Simulation summary

With r²SCAN with HSE06 band edges, we obtain for I on Se's site in Na2Se3 (space group Pnma) (site 4c at 0.02 0.25 0.65, in the growth that favours it most) (remark: further charges may be stable) a formation energy with Fermi level in mid gap of 0.96 eV.
Calculations on Sn2SiS4 (space group P21/c) with r²SCAN+rVV10 yield a formation energy of -0.6 eV per atom.